{"formula": "Ce3PuO8", "sg": "Cmmm", "xc": "r²SCAN+U", "minimum plutonium–oxygen bond distance d_min [Å]": 2.34, "minimum cerium–oxygen bond distance d_min [Å]": 2.35}